| crystal | space group | functional | weighted hole mobility μ(m*_DOS/m_e)^(3/2) [cm²/Vs] | hole mobility perpendicular to the c axis in a tetragonal, trigonal or hexagonal crystal [cm²/Vs] |
|---|---|---|---|---|
| Cd₃BeS₄ | I-42m, tetragonal | PBEsol, with HSE06's band energies | 35 | 34 |
| CuAl₅Te₈ | P-42m, tetragonal | PBEsol, with HSE06's band energies | 49 | 62 |
| Al₂TeS₂ | I4₁md, tetragonal | PBEsol, with HSE06's band energies | 71 | 4 |
| beta-gallium monosulfide | - | PBEsol, with HSE06's band energies | 73 | 21 |